Simulation summary

Q: What does r2SCAN meta-GGA give for CuAlSeS (I2_12_12_1)?
A: The ion-clamped dielectric constant (r²SCAN) is 6.46.

Task: estimate the r2SCAN meta-GGA result for MoN2 (molybdenum dinitride) (P-6m2).
Answer: ion-clamped dielectric constant (r²SCAN) 14.88

Task: estimate the r2SCAN meta-GGA result for SrScF5 (C2/c).
Answer: ion-clamped dielectric constant (r²SCAN) 2.53

Q: What does r2SCAN meta-GGA give for Ba4B11O20F (Cmc21)?
A: The ion-clamped dielectric constant (r²SCAN) is 2.68.